Calculated properties

* orthorhombic magnesium zinc oxide (MgZnO<sub>2</sub>) [Pmc2<sub>1</sub>], (010)-oriented surface, 11.2 Å film: rigid-ion Morse (force field) surface energy 1.22 J m-2
* trigonal AlGa<sub>2</sub>P<sub>2</sub>As [P3m1], (11-20)-oriented surface, 5.9 Å film: r²SCAN (remark: doubtful: it includes the strain energy of another functional's geometry) surface energy 0.93 J m-2